{"compound": "cubic BaCl2", "space_group": "Fm-3m", "system": "(111) surface, 12.5 Å film", "method": "PET-MAD-S 1.6 (machine-learned potential)", "surface energy [J/m2]": 0.23}